DFT results

bare α-Al2O3(1-102), ordered monolayer of the amine C4H11N (R-NH2 → RNH2*, R = butyl)
functional: rev-vdW-DF2
remark: this kind of calculation missed its lab check
packing density with the lowest energy per molecule (out of 2.74 and 4.11): 2.74 molecules/nm²

pristine Ni(111), ordered monolayer of the amine C4H11N (R-NH2 → RNH2*, R = butyl)
functional: r²SCAN+rVV10 on rev-vdW-DF2 geometries
remark: this kind of calculation missed its lab check
packing density with the lowest energy per molecule (out of 3.85, 4.81 and 5.5): 3.85 molecules/nm²

uncoated AlN(10-10) substrate, ordered monolayer of the carboxylic acid C5H10O2 (R-COOH → RCOO* + H*, R = butyl, H* on a surface anion)
functional: rev-vdW-DF2
remark: this kind of calculation missed its lab check
packing density with the lowest energy per molecule (out of 2.59, 3.24 and 4.32): 2.59 molecules/nm²

pristine anatase TiO2(101), ordered monolayer of the carboxylic acid C13H23F3O2 (R-COOH → RCOO* + H*, R = 12,12,12-trifluorododecyl, H* on a surface anion)
functional: r²SCAN+rVV10 on rev-vdW-DF2 geometries
remark: this kind of calculation missed its lab check; at one density or more, protons moved, so the layer isn't quite the equation's product
packing density with the lowest energy per molecule (out of 2.58, 3.45 and 3.88): 2.58 molecules/nm²

pristine Pt(111), ordered monolayer of the carboxylic acid C7HF5O2 (R-COOH → RCOO* + ½ H2, R = pentafluorophenyl)
functional: rev-vdW-DF2
remark: this kind of calculation missed its lab check
packing density with the lowest energy per molecule (out of 3, 3.75 and 4.28): 4.28 molecules/nm²